DFT results

An O atom (neighbours Ga at 1.91 Å (which has 5 O), Zn at 2.12 Å (4 O), In at 2.12 Å (5 O), In at 2.37 Å (6 O); 2.41 Å from the defect) at an O vacancy (charge +2; the missing O was bonded to 2 Ga and 1 Zn; nearest metals Ga at 1.9 Å, Zn at 2.1 Å, Ga at 2.6 Å, Ga at 3.4 Å and Ga at 3.4 Å) in amorphous InGaZnO_x (In/Ga/Zn molar ratio 1/4/1) (broadening = 1 eV, energy calibrated to expt. ZnO peak) was studied in r2SCAN with half a core hole (remark: such values missed their lab check; a learned potential made the glass; includes a lasting rearrangement of the glass), where its leading-edge position of the O K-edge XAS at σ<sub>abs</sub> = 0.25 Mb equals 531.83 eV, its O K-edge absorption centroid position in the 528–548 eV window equals 538.70 eV, its location of the 1st of 3 maxima in the O K-edge absorption cross-section equals 534.8 eV, its O K-edge XAS peak position (peak 2 of 3) equals 538.4 eV and its oxygen K-edge NEXAFS peak position (3rd peak out of 3) equals 542.2 eV.
Within r2SCAN with a full core hole, an O atom (of a hydroxyl; neighbours Zn at 1.97 Å (which has 5 O), Zn at 2.07 Å (5 O), Zn at 2.09 Å (5 O); H at 0.970 Å; 0.97 Å from the defect) at interstitial H (charge +1; as a hydroxyl; nearest metals Zn at 2.4 Å, Zn at 2.4 Å, Zn at 2.5 Å, Zn at 2.7 Å and In at 2.7 Å) in amorphous In-Ga-Zn oxide (In:Ga:Zn = 1:1:4) (1 eV broadening, energy scale calibrated to ZnO's measured peak) (remark: such values missed their lab check; a learned potential made the glass) is found to have a leading-edge position of the O K-edge XAS at σ<sub>abs</sub> = 0.25 Mb of 533.54 eV, an O K-edge absorption centroid position in the 528–548 eV window of 539.65 eV, a location of the 1st of 2 maxima in the O K-edge absorption cross-section of 538.5 eV and an O K-edge XAS peak position (peak 2 of 2) of 543.6 eV.